Simulation summary

According to HSE06 on r2SCAN geometries, SnO2 (P42/mnm) with Nb on 6.25% of the Sn sites (1.7×10²¹ cm⁻³) (periodic array of neutral dopants, at the undoped r2SCAN lattice, no spin-orbit coupling) (remark: not checked against measurements) has a mean energy of the majority-spin Nb d level in the conduction band (above the valence band edge) of 5.70 eV, a bottom of the majority-spin Nb d level in the conduction band (above the valence band edge) of 5.44 eV, a top of the majority-spin Nb d level in the conduction band (above the valence band edge) of 5.87 eV, a filling of the majority-spin Nb d level in the conduction band of 0.0 % and a share on Nb of the majority-spin Nb d level in the conduction band of 70 %.